We ran r2SCAN on AgAuBr2F3 (P-1) and found that its mean Bader charge (Ag) is 1.07 e, its mean Bader charge (Au) is 1.05 e, its mean Bader charge (Br) is -0.15 e and its mean Bader charge (F) is -0.61 e.
We ran r2SCAN on orthorhombic AgCu5Pd6 (Cmmm) and found that its mean Bader charge (Pd) is -0.23 e, its mean Bader charge (Cu) is 0.26 e and its mean Bader charge (Ag) is 0.09 e.